First-principles data

GGA-PBE gives the (11-20) surface of CdHgSeTe [R3m] (9.1 Å film) an ionisation energy of 5.31 eV.